Task: estimate the r²SCAN+rVV10 result for the reaction Zn-O + H2O → Zn-OH + H-O of one molecule with one Zn-O bond in amorphous InGaZnO4 (at one 1.99 Å bond picked for a low product, with the attacked Zn bonded to 4 O, and the leaving O to 1 Ga, 1 Zn and 1 In at angles of 100° and 116° to the bond, in the product) (remark: a learned potential made the glass; other bonds change too; the molecule falls apart with no barrier).
Answer: separation between the Zn under attack and the departing O 3.63 angstrom, d(Zn–O) between the attacked atom and the O from the molecule 1.96 angstrom, distance between the O of the molecule and the transferred H 1.51 angstrom and separation between the departing oxygen and the hydrogen being transferred 1.01 angstrom

Task: estimate the r²SCAN+rVV10 result for the reaction Zn-O + H2O → Zn-OH + H-O of one molecule with one Zn-O bond in a-Zn$_{2}$SiO$_{4}$ (at one 2.09 Å bond picked for a low product, with the attacked Zn bonded to 4 O, and the leaving O to 1 Si and 2 Zn at angles of 97° and 137° to the bond, in the product) (remark: a learned potential made the glass; other bonds change too).
Answer: separation between the Zn under attack and the departing O 3.00 angstrom, d(Zn–O) between the attacked atom and the O from the molecule 1.91 angstrom, distance between the O of the molecule and the transferred H 4.46 angstrom and separation between the departing oxygen and the hydrogen being transferred 1.02 angstrom